{"compound": "HfRhSn", "space_group": "P-62c, #190", "system": "r2SCAN structure", "method": "r2SCAN + SOC + Boltzmann transport with a constant mean free path", "remark": "the same calculation in r2SCAN missed its lab check; so anisotropic that a polycrystal's value can lie far from the mean", "apparent charge-carrier density from the modulus of the mean Hall constant at 295 K [×10²² cm⁻³]": 0.496}
{"compound": "InAs", "system": "C replacing In (CIn), charge +1, no free-carrier scattering, 1e20 defects/cm³", "method": "r2SCAN + T-matrix and Boltzmann transport", "remark": "this method missed its lab check on dopants that give free carriers; the defect's scattering is probably a little low; the host's gap nearly or wholly closes in this functional", "κL reduction at 300 K [%]": 39, "extra thermal resistivity at T = 300 K [m K/kW]": 27}
{"compound": "CaF2", "space_group": "Fm-3m", "system": "interstitial N", "method": "G0W0@r2SCAN + r2SCAN relaxation energies", "remark": "a lower state may be missing; the guest may have taken a host atom's site; an unsure finite-size correction; the host's gap may be too narrow; not converged with the cell's size; not checked against measurements", "(-2/-3) level relative to the valence band maximum [eV]": 9.87}
{"compound": "the reaction SiHF3* → SiHF2* + F* on Ni-terminated δ-Ni2Si(100) (axes b < a < c)", "method": "rev-vdW-DF2", "remark": "not checked against measurements", "reaction energy for separately adsorbed reactants and products [eV]": 0.21}
{"compound": "low-density a-InGaZnO4 (ρ = 5.24 g/cm³)", "system": "O atom (neighbours Ga at 1.89 Å (which has 4 O), Zn at 1.89 Å (2 O), Zn at 1.97 Å (4 O); 3.33 Å from the defect) at an O vacancy (charge +1; the missing O was bonded to 2 In and 1 Zn; nearest metals Zn at 1.9 Å, In at 2.3 Å, In at 2.5 Å, Ga at 3.1 Å and Ga at 3.8 Å)", "method": "HSE06 on r2SCAN geometries", "remark": "not checked against measurements; a learned potential made the glass; this form is never the stable one in HSE06", "¹⁷O isotropic hyperfine coupling constant [MHz]": -52.8, "¹⁷O HFC tensor principal value of least magnitude [MHz]": -44.2, "intermediate-magnitude principal value of the ¹⁷O hyperfine tensor [MHz]": -45.1, "largest-magnitude principal component of the oxygen-17 hyperfine interaction [MHz]": -69.0}
{"compound": "amorphous Si3N4 surface with 4.3 NH2 nm⁻² and 4.3 NH nm⁻²", "system": "reaction [C4H11O3Si]* + Mo(CO)6 → [C4H11O3Si]Mo(CO)5* + CO at a full inhibitor layer of butyltrihydroxysilane (bound by Si(nBu)(OH)3 + NH2* → SiC4H11O3* + NH3; 3.4 per nm²), less one molecule per cell,, 1.16 nm² cell, gas at 10 Pa", "method": "transition-state theory on HSE06-D3(BJ)//r2SCAN+rVV10", "remark": "not checked against measurements; an unconfirmed saddle; its edge-sharing tetrahedra may be unusually reactive; one patch of a glass that a learned potential made; the reference layer relaxed to a lower form; the separated products may be too high; the slab has a lower form; with estimated vibrations", "log10(net TOF / s⁻¹) at 150 °C, without competing reactions": -9.6, "log10(net TOF / s⁻¹) at 250 °C, without competing reactions": -7.9, "log10(net TOF / s⁻¹) at 350 °C, without competing reactions": -6.8}
{"compound": "the aqueous equilibrium [Fe(OH)2(H2O)4]⁺ ⇌ [Fe(OH)3(H2O)3] + H⁺", "method": "r2SCAN-D4/SMD//B3LYP-D4 with no outer waters and a literature proton hydration energy", "remark": "the same calculation in ωB97M-V/SMD missed its lab check; the method's mean absolute error on like measurements is 4.0 log units", "acid ionization constant (pK_a) at 25 °C": 6.4}
{"compound": "SiH3(NMe2) adsorbed on dried amorphous SiO2, with strained, exposed Si and 1.4 free OH per nm²", "system": "coverage 0.69 per nm², intact", "method": "r2SCAN+rVV10", "remark": "one small patch, and a learned potential made the glass; the surface is metastable, as it has a lower form; at best metastable, as a reacted form is lower in r2SCAN+rVV10", "Bader charge on the adsorbate (net, positive for electron loss) [e]": 0.06, "vacuum-level change caused by the adsorbate [eV]": -0.89}
{"compound": "amorphous In-Ga-Zn oxide (In:Ga:Zn = 1:3:2)", "system": "O atom (bonded to 1 Ga and 2 Zn; 3.09 Å from the defect) at an O vacancy (charge 0; the missing O was bonded to 1 In, 1 Ga and 1 Zn; nearest metals Zn at 1.7 Å, In at 2.0 Å, Ga at 2.6 Å, Zn at 3.2 Å and Ga at 3.6 Å)", "method": "HSE06 on r2SCAN geometries", "remark": "such values missed their lab check; a learned potential made the glass", "¹⁷O C_Q [MHz]": 5.16}
{"compound": "surface reaction Pt(acac)2(ads) → Pt(acac)(ads) + acac(ads) on Pt(111)", "system": "acac: acetylacetonate", "method": "optB88-vdW//rev-vdW-DF2", "remark": "the same calculation in rev-vdW-DF2 missed its lab check; DFT didn't follow the whole path; the saddle is mainly another motion than the bond's breaking", "activation barrier relative to the adsorbed reactant [eV]": 1.06, "TS energy vs. gas-phase reactant [eV]": -1.56}
{"compound": "dissociation of adsorbed BBB into adsorbed B2 and B on the Co/Si-terminated CoSi(100) surface", "method": "harmonic transition-state theory on r2SCAN+rVV10//rev-vdW-DF2", "remark": "the same calculation in rev-vdW-DF2 missed its lab check on barriers; the surface itself rearranges; the saddle has no imaginary mode on a rigid slab; the slab's lower magnetic state isn't used", "log₁₀(k_−1/s⁻¹), reverse step, per site with θ = 1 for each reacting adsorbate, T = 300 °C": 6.7}
{"compound": "antiparallel bilayer of WSi2N4 in AbBcBbA BaAcAaB stacking", "system": "sites lettered from the bottom, anions in capitals", "method": "optB86b-vdW", "remark": "not checked against measurements; sensitive to the choice of valence shells", "d_int (distance between the layers' facing atomic planes) [Å]": 2.885}
{"compound": "the reaction Zn(C2H5)2* + MoF6* → Zn(C2H5)2F* + MoF5* on Mo(110)", "method": "r2SCAN+rVV10//rev-vdW-DF2", "remark": "the same calculation in rev-vdW-DF2 missed its lab check; an adsorbed state has a lower form, perhaps behind a barrier; the path may rise further; only an estimate, as no saddle converged; further bonds break past the saddle", "barrier height from the separately adsorbed reactants [eV]": 0.00}
{"compound": "C2H5(a) → CH3CH(a) + H(a) on the Ru(10-11) facet", "method": "harmonic transition-state theory on RPBE//rev-vdW-DF2", "log10 k_fwd (s⁻¹) at 200 °C": 11.2, "log10 k_fwd (s⁻¹) at 300 °C": 11.5, "log10 k_fwd (s⁻¹) at 400 °C": 11.8, "log₁₀(k_−1/s⁻¹), reverse step, per site with θ = 1 for each reacting adsorbate, T = 300 °C": 6.0}
{"compound": "clean 2×1-reconstructed Si(001) surface with one Sb atom at the nearest like surface site to which the reaction site is not bonded", "system": "reaction GeH4(g) → GeH3* + H* (dissociative adsorption) at the two atoms of one dimer (bare Si and bare Si), 2.36 nm² cell", "method": "r2SCAN+rVV10", "transition-state interatomic distance of the Ge–Si bond made in the reaction [Å]": 2.98, "transition-state interatomic distance of the H–Si bond made in the reaction [Å]": 1.60, "R(Ge-H) in the transition-state geometry, bond broken [Å]": 1.81, "lower bound on ν_imag at the transition state [1/cm]": 230}
{"compound": "Ge", "system": "Te substitutional (TeGe), with the pure elements as reservoirs", "method": "DFT-HSE06", "remark": "an unsure finite-size correction; not checked against measurements", "ΔHf (EF = E_VBM + Eg/2) [eV]": 1.72, "most stable charge state with the Fermi level at midgap [e]": 2, "formation energy at the VBM for charge state +2 [eV]": 0.96, "formation energy at the VBM for charge state +1 [eV]": 1.50}